[PBEsol] hexagonal TaC (P63/mmc, no. 194): lowest optical phonon at the zone centre (negative if imaginary) = 175.8 cm⁻¹